Calculations on dissociative ionization of gaseous Ir(PF₃)₃ to Ir(PF₃)₂⁺ + PF₃ + 2e⁻ by electron impact with PBE0-D3(BJ)//ωB97X-D3(BJ) (remark: not checked against measurements) yield a thermochemical threshold energy at 0 K of 9.55 eV.
Calculations on a C substitutional on N next to a C substitutional on Si in beta-Si₃N₄ (P6₃/m) (charge -3, on the N site with 3 Si at 1.73 to 1.74 Å, atom: C with 1 C at 1.37 Å and 2 Si at 1.81 to 1.82 Å, part of the defect) with r2SCAN meta-GGA yield a Bader charge of C (ground state) of -1.54 e.
Calculations on trigonal SiO₂ (P3₁21) (α-quartz structure, in tension along [10-11], other stresses relaxed) with RPBE (remark: the indices depend on the axes' setting, which may be turned 180° about c from the usual one) yield a true tensile stress (at 1% tensile strain) of 0.85 GPa, a true tensile stress (at 2.5% tensile strain) of 2.28 GPa, a true tensile stress (at 3.8% tensile strain) of 4.00 GPa, a true tensile stress (at 5% tensile strain) of 5.92 GPa, a true tensile stress (at 7.5% tensile strain) of 10.2 GPa and a true tensile stress (at 10% tensile strain) of 14.9 GPa.
With r²SCAN+rVV10, we obtain for the reaction BuCCH → C6H9* + H* (by C-H scission, on the surface's metal atoms; BuCCH = 1-hexyne) on pristine (100) surface of TiN (1.16 nm² cell) a Bader charge of the reacting C atom at the transition state of -0.41 e and a Bader charge of the reacting H atom at the transition state of -0.28 e.
Calculations on H_i in a-Ga₂O₃ (180-atom sample no. 4) with r²SCAN + transition-state theory (remark: a learned potential made the glass; the activation energy is too high, to judge by measurements) yield an activation energy of the defect's diffusivity (charge +1, 100 to 400 °C) of 1.06 eV and a log10 of the diffusivity's Arrhenius prefactor in cm²/s (charge +1, 100 to 400 °C) of -2.2.
With RPBE on rescaled rev-vdW-DF2 geometries, we obtain for one carbon atom incorporated on the rhodium sublattice of RhAl at 4.3 Å below the Al/Rh-terminated (110) face (C relaxes off the site) (remark: the same calculation in rev-vdW-DF2 missed its lab check on pure metals) a substitution energy (C taken from gaseous CH4 minus 2 H2, Rh returned to solid Rh) of 6.86 eV.
With HISS, we obtain for a B interstitial defect in 4H-SiC (net spin 0 μB at charge +3 and 1 μB at charge +2, in a metastable form at charge +3) (remark: such values missed their lab check) a relaxation energy (charge +3, from the geometry of charge +2) of 0.59 eV, a Huang Rhys factor (charge +3, from the geometry of charge +2) of 7.2, an effective phonon energy (charge +3, along the +3/+2 configuration coordinate) of 78 meV, a relaxation energy (charge +2, from the geometry of charge +3) of 0.54 eV, a Huang Rhys factor (charge +2, from the geometry of charge +3) of 6.7 and an effective phonon energy (charge +2, along the +3/+2 configuration coordinate) of 76 meV.
With GGA-PBEsol, we obtain for B migration by the vacancy mechanism in wurtzite GaN (P63mc) (path: the lowest for long-range travel, on Ga's site, paired with a vacancy of Ga, charge -3) (remark: a rival form or path lies close; not checked against measurements) a migration volume (positive if pressure raises the barrier) of 6.8 Å³, a slope of the migration barrier with tensile biaxial strain in the (001) plane of -163 meV/%, a slope of the migration barrier with tensile strain under uniaxial stress along [100] (minimum over orientations) of -96 meV/% and a slope of the migration barrier with tensile strain under uniaxial stress along [100] (maximum over orientations) of -13 meV/%.
Calculations on perovskite SrTiO₃ with 1 Sr replaced by Ba in a supercell of 4 formula units ((111) film clamped to the lattice of SrRuO3, space group Pm, pseudocubic axes a ≤ b ≤ c) with PBEsol on r²SCAN+rVV10 geometries (remark: this method missed its lab check; for one orientation of the dopants) yield an optical permittivity along a of 6.27, an optical permittivity along b of 6.21 and an optical permittivity along c of 6.21.
With r²SCAN on r²SCAN+rVV10 geometries, we obtain for a freestanding HfO₂ membrane with (111) faces and 8 cation layers, derived from the monoclinic P21/c polymorph (with 4 H2O taken up on each face per 49 Å² cell) (remark: not checked against measurements) an energy relative to the bulk monoclinic (P21/c) phase and free H2O at 0 K of -36.4 meV per cation.
Calculations on the reaction CF3C2H4SH → C3H4F3S* + H* (by S-H scission) on bare (110) face of tungsten (1.13 nm² cell, gas at 10 Pa) with transition-state theory on r²SCAN+rVV10 (remark: this method missed its lab check on sticking probabilities; an upper limit; no saddle was found) yield a log10 of the net rate per site in s⁻¹, ignoring competing reactions (150 °C) of 4.4, a log10 of the net rate per site in s⁻¹, ignoring competing reactions (250 °C) of 4.3, a log10 of the net rate per site in s⁻¹, ignoring competing reactions (350 °C) of 4.3 and a log10 of the net rate per site in s⁻¹, ignoring competing reactions (450 °C) of 4.2.
With GGA-PBEsol, we obtain for a single molybdenum adatom on two pseudomorphic layers of Ag on Mo(110) (remark: not checked against measurements; the added element's arrangement is assumed) a hopping diffusion barrier in the easiest direction of 0.326 eV and a barrier for exchange with a surface atom of 0.828 eV.